formula	space group	system	functional	remark	result
4H-SiC	P63mc	Si on C's site next to interstitial O, 4H polytype, charge -1, spin 1/2, on the hexagonal site of C, about Cs symmetry	PBEsol on HSE06 geometries	this charge is never the stable one	net spin on all the C atoms 0.24 electrons; net spin on all the O atoms 0.12 electrons; net spin on all the Si atoms 0.64 electrons
β-Ga2O3	C2/m, monoclinic	complex formed by a C dopant on an O site and a Sn dopant on a Ga site (C_O–Sn_Ga), defect charge 0, electron spin 1/2, Ga site with 6 bonds to O averaging 2.00 Å plus O site with 3 bonds to Ga averaging 1.87 Å, symmetry close to Cs	r2SCAN on HSE06 geometries	this charge is never the stable one	net spin on all the C atoms 0.82 electrons; net spin on all the Ga atoms 0.01 electrons; net spin on all the O atoms 0.16 electrons; net spin on all the Sn atoms 0.01 electrons
diamond (C)	-	substitutional Co dopant (Co_C), charge state 0, total spin 1/2, approximate point group C2v	DD-PBE0 on HSE06 geometries	-	net spin on all the C atoms 0.47 electrons; net spin on all the Co atoms 0.53 electrons